DFT results

formula, space group, case, functional, calculated minimum vertical band gap [eV]
tetragonal ordered SrS0.2Se0.8, "I4/mmm, #139", -, DD-r2SCANH, 3.939
rhombohedral AlInO3, "R3m, #160", +1% [11-20] uniaxial strain, DD-PBE0, 4.809
SrCaF4, I41/amd, -, r2SCANh, 8.790
orthorhombic potassium cyanide, "Pmmn, #59", -, DFT (LDA), 5.213